Calculated properties

LDA predicts that LiHS (space group Ama2) (at the lattice parameters of LiHSe) (remark: without LO-TO splitting) has a highest zone-center phonon of 2510 cm-1.
r2SCAN gives NbScSrBaO₆ (space group Cm) (+1% equibiaxial strain in (001), other strain components zero) (remark: without LO-TO splitting) a highest zone-center phonon of 791 cm-1.
SevenNet-0 (machine-learned potential) gives ScTi2PdN (space group I4/mcm) (remark: without LO-TO splitting) a highest zone-center phonon of 393 cm-1.
r2SCAN gives orthorhombic PtGe (remark: without LO-TO splitting) a highest zone-center phonon of 251 cm-1.